Calculated properties

Calculations on the (11-20) MoRu7 surface (space group No. 187) (film thickness 4.1 Å) with HISS (remark: doubtful: it includes the strain energy of another functional's geometry) yield a surface formation energy of 3.3 J m⁻². Calculations on the (010) surface of HfPdSb (space group Pnma) (10.9 Å film) with MS-PBEl (remark: doubtful: it includes the strain energy of another functional's geometry) yield a surface formation energy of 1.2 J m⁻². With SevenNet-l3i5 (machine-learned potential), we obtain for the (110) L21 Ni2CuSb surface (film thickness 8.3 Å) a surface formation energy of 0.8 J m⁻². With PET-OMat-S (machine-learned potential), we obtain for the (10-10) NiCu2Zn3 surface (space group No. 164) (film thickness 7.1 Å) a surface formation energy of 1.3 J m⁻². With r2SCAN+rVV10, we obtain for the (010) NaNiO2 surface (space group No. 59) (film thickness 6.8 Å) a surface formation energy of 0.5 J m⁻². With r²SCAN, we obtain for the (100) CaRuCoAs2 surface (space group No. 119) (film thickness 5.9 Å) (remark: doubtful: it includes the strain energy of another functional's geometry) a surface formation energy of 1.4 J m⁻². With HSE, we obtain for the (100) K4AgCl5 surface (space group No. 79) (film thickness 19.1 Å) a surface formation energy of 0.2 J m⁻². With rVV10, we obtain for the (001) surface of NaGaAs (space group C2/m) (14.2 Å film) (remark: doubtful: it includes the strain energy of another functional's geometry) a surface formation energy of 0.3 J m⁻².